Q: What does r2SCAN ΔSCF give for an O atom (neighbours Ga at 1.89 Å (which has 4 O), Zn at 1.96 Å (4 O), Zn at 2.07 Å (4 O), In at 2.38 Å (3 O); 3.18 Å from the defect) at an O vacancy (charge 0; the missing O was bonded to 2 In and 2 Zn; nearest metals In at 1.6 Å, Zn at 1.8 Å, In at 2.3 Å, Zn at 2.5 Å and Zn at 3.4 Å) in non-crystalline In–Ga–Zn oxide with [In]:[Ga]:[Zn] = 2:1:3 (remark: not checked against measurements; a learned potential made the glass)?
A: The core-level O 1s binding-energy shift (relative to its element's mean in the defect-free film) is 0.00 eV.

Q: What does PBEsol give for the band of the antisymmetric deformation of CH3 bonded to O (6 modes per cell) at the reacting site before the step O-Hf(OMe)3* + H2S → O-Hf(OMe)2(SH)* + MeOH (earlier: Hf(OMe)4 monomer binds at O-H and loses OMe as MeOH) on α-cristobalite SiO2(101) with 4.9 single silanols per nm² (1.6 nm² cell) (remark: such values missed their lab check in r2SCAN+rVV10)?
A: The harmonic wavenumber (intensity-weighted mean) is 1423 cm-1.

Task: estimate the PW6B95-D3(BJ)//ωB97X-D3(BJ) result for a ligand-exchange intermediate for NbI5(g) + Al(CH3)2Cl(g) → NbClI4(g) + Al(CH3)2I(g) (S = 0, new bonds formed and old bonds not yet broken) (remark: not checked against measurements).
Answer: enthalpy at 298 K relative to the separated reactants -90.2 kJ/mol

Q: What does r2SCAN ΔSCF on r2SCAN+rVV10 geometries give for an N atom (bonded to 2 C and Si, and to La of the surface; one of 2 alike) of intact adsorbed SiMe2(NMe2)2 on unfunctionalized (0001) face of hexagonal La2O3 (θ = 0.83 nm⁻²) (remark: not checked against measurements)?
A: The initial-state part of the N 1s shift (relative to N bonded to 2 C and Si in gaseous SiMe2(NMe2)2) is -0.22 eV.

Task: estimate the harmonic transition-state theory on optB88-vdW//rev-vdW-DF2 result for the reaction Sc(MeCp)3* → Sc(cyclo[C(CH2)CHCHCHCH])(MeCp)2* + H* on Al/Sc-terminated Al3Sc(111) precovered with 2.0 (MeCp) per nm² (2.03 nm² cell) (remark: the same calculation in rev-vdW-DF2 missed its lab check on clean surfaces' barriers; the surface itself rearranges; may be too fast, as any rise to the separated fragments isn't counted).
Answer: log10 of the forward rate constant in s⁻¹ (200 °C) 4.5, log10 of the forward rate constant in s⁻¹ (300 °C) 6.0 and log10 of the forward rate constant in s⁻¹ (400 °C) 7.1

Task: estimate the r2SCAN+rVV10 result for the reaction GeCl4(g) → GeCl3* + Cl* (dissociative adsorption) at the two atoms of one dimer (bare Ge and bare Ge) on chlorine-passivated (2×1) reconstruction of the germanium (001) surface, outside the reaction site (2.56 nm² simulation cell) (remark: not checked against measurements).
Answer: adsorption energy before reaction (negative if bound) -0.67 eV and reaction energy (from the separated reactants to the product) -1.86 eV

Q: What does r2SCAN+rVV10 give for the reaction OH* + CF3COOH → O2CCF3* + H2O (surface group's replacement) on hydroxylated Y2O3 (bixbyite) (111), 3.1 bridging OH/nm^2 (1.94 nm² simulation cell)?
A: The zero-point correction to the reaction energy (from the separated reactants to the separated products) is -0.08 eV.

Q: What does rev-vdW-DF2 give for CH/Ni2Al3(10-11) adlayer system with Al termination (periodic surface cell of 1.21 square nanometres) (remark: not checked against measurements)?
A: The mean formation energy per adsorbate (0.8 per nm², against CH4(g) and H2(g)) is 0.09 eV, the mean formation energy per adsorbate (4.1 per nm², against CH4(g) and H2(g)) is 0.22 eV, the mean formation energy per adsorbate (5.0 per nm², against CH4(g) and H2(g)) is 0.44 eV, the mean formation energy per adsorbate (5.8 per nm², against CH4(g) and H2(g)) is 0.58 eV and the mean formation energy per adsorbate (8.3 per nm², against CH4(g) and H2(g)) is 0.89 eV.

Task: estimate the r2SCAN on HSE06 geometries result for Ta on Zr's site next to Y on Zr's site in monoclinic ZrO2 in P21/c (charge +1, spin 1/2, about C1 symmetry, nucleus: Zr with 7 O at 2.03 to 2.34 Å, 2.17 Å from the atom with the most spin) (remark: the isotropic part is numerically unsure by about 3 MHz; the isotropic part lacks core polarization; in a test radical the isotropic part was over 25% off the all-electron value).
Answer: isotropic ⁹¹Zr hyperfine coupling a 10.1 MHz

Q: What does harmonic transition-state theory on rev-vdW-DF2 give for the reaction Ru(cod)(CO)3* → Ru(cod)(CO)2* + CO* on Ru(0001) precovered with 10.1 H per nm² (1.59 nm² cell, cod: 1,5-cyclooctadiene) (remark: this method missed its lab check on clean surfaces' barriers; a bond is so stretched that an adsorbate may be little more than its pieces; a ligand is bound by another atom than usual; the search may have missed a lower arrangement of the layer; may be too fast, as any rise to the separated fragments isn't counted)?
A: The log10 of the forward rate constant in s⁻¹ (200 °C) is 12.3, the log10 of the forward rate constant in s⁻¹ (300 °C) is 12.4 and the log10 of the forward rate constant in s⁻¹ (400 °C) is 12.5.

Task: estimate the PBE0-D3(BJ) on r2SCAN+rVV10 geometries result for the reaction Sn-O + HF → Sn-F + H-O of one molecule with one Sn-O bond in amorphous phase of ZnSnO3 (single 2.05 Å bond picked for low TS energy, attacked Sn 6-fold coordinated by O, leaving O 3-fold coordinated by Sn with its other bonds at 109° and 144° to this one) (remark: the same calculation in r2SCAN+rVV10 missed its lab check on reaction energies; a learned potential made the glass; other bonds change too; the search is unsure in glasses with a metal; the attacked bond doesn't fully break; the energy may include a settling of the glass).
Answer: reaction energy (from the free gas and the empty glass, negative if favourable) 0.11 eV

Task: estimate the HISS + one-dimensional multiphonon theory with HSE06 coupling result for a defect pair of an Al substitutional on Si and a H interstitial defect in 4H-carborundum (quasi-cubic Si site, spin moment 1 μB in charge state -1 and 0 μB in charge state -2) (remark: one charge is never the lowest (negative U); the pair isn't bound at some charges; such values missed their lab check badly, and real capture can be far faster).
Answer: direct multiphonon capture cross-section at 300 K (electron capture at charge -1) 3.4e-18 cm²